Calculated properties

formula & space group & case & method & remark & result \\
\hline
Au$_5$Zn & P$\bar{6}$2m, #189 & -1% uniaxial strain along [0001] & PET-OMat-S (machine-learned potential) & - & volume 17.5 Å³ per atom \\
VTi$_5$C$_6$ & C2/m, #12 & - & r2SCAN & - & lattice constant a 5.263 Å; lattice constant b 9.122 Å; lattice constant c 5.266 Å; density 5.048 g/cm³; mean distance to the nearest neighbour 2.132 Å; β of the conventional cell 109.5 ° \\
Cu$_6$SbSn & P$\bar{6}$m2, #187 & - & r2SCAN & - & volume 14.3 Å³ per atom \\
Co$_4$Ga$_3$Ge & R$\bar{3}$m, #166 & on the lattice of Co4Ga3Sn & r2SCAN & - & density of states within about 0.2 eV of the Fermi level 0.424 states/eV per atom; spin polarisation near the Fermi level 14.40 %; shear modulus (Hill average) 58.88 GPa; Young's modulus (Hill average) 152.8 GPa; elastic constant C11 217.2 GPa; elastic constant C12 92.16 GPa \\
Ba$_2$SrLu$_4$O$_9$ & R32, #155 & at 20 GPa & HSE06 & - & computed band gap 4.96 eV \\
Cu$_4$AgAl & C2/m, #12 & - & r2SCAN & - & lowest optical phonon at the zone centre (negative if imaginary) 108.3 cm⁻¹ \\
HfMoSiC$_3$ & P3m1, #156 & - & PBEsol & - & volume 12.8 Å³ per atom \\
MnPt4Cu3 & Pmmm & - & PBEsol & without LO-TO splitting & highest zone-center phonon 237 cm⁻¹ \\